Computed values

SevenNet-l3i5 (machine-learned potential) predicts that Sb6TeO12 [R-3] (remark: without LO-TO splitting) has a maximum zone-center phonon frequency (no LO-TO splitting) of 707 cm⁻¹.

GGA-PBEsol gives La2Sn2O7 [Fd-3m] (uniaxial strain ε = -3% along [001]) a mean atomic volume of 13.7 Å³/atom.